Calculated properties

Task: estimate the SevenNet-l3i5 (machine-learned potential) result for Co₆SiSb [P4/mmm, tetragonal] (-0.75% [001] uniaxial strain).
Answer: volume per atom 11.9 Å3/atom

Task: estimate the TM result for Sr₃Ga₃Ge₂TaO₁₄ [P321, trigonal] (under biaxial strain of +3% in the (0001) plane, other dimensions fixed) (remark: doubtful).
Answer: orientationally averaged effective hole mass (harmonic average) 3.260 m₀

Task: estimate the HSE06 result for V2MoTe6 [C2/m] (remark: doubtful).
Answer: near-Fermi-level density of states (DOS, window half-width ≈ 0.2 eV) 0.217 states/eV per atom

Task: estimate the MACE-MPA-0+D3(BJ) (machine-learned potential) result for CdHg₃ZnTe₅ [R3m, rhombohedral] (remark: without LO-TO splitting).
Answer: highest-frequency Γ mode without LO–TO splitting 170 cm^-1

Task: estimate the r2SCAN result for SrPt₂AlGe [P4/nmm, tetragonal] (in the SrPt₂SnGe lattice).
Answer: average nearest-neighbour interatomic distance 2.753 angstrom and average Al-site bond length (4 nearest neighbors) 2.609 angstrom

Task: estimate the r²SCAN+D3(BJ) result for MgCu2F12 [P-4m2] (at 2 GPa).
Answer: volume per atom 12.0 Å3/atom

Q: What does LDA give for NaTaF₆ [Fm3̄m, cubic] (ε_biax = +3% in the (111) plane)?
A: The computed minimum direct band gap is 6.430 eV.

Q: What does EV93 give for Cd₆S₅Te [R3, rhombohedral] (+1% [11̄00] uniaxial strain)?
A: The orientationally averaged effective hole mass (harmonic average) is 0.516 m₀.